Calculated properties

| Formula | Space group | Theory | Remark | Unscreened plasma frequency along c [eV] | ρ × λ parallel to the c axis [10⁻¹⁶ Ω m²] |
|---|---|---|---|---|---|
| rhombohedral Zr2PdN | R-3m | GGA-PBEsol | doubtful | 2.459 | 28.22 |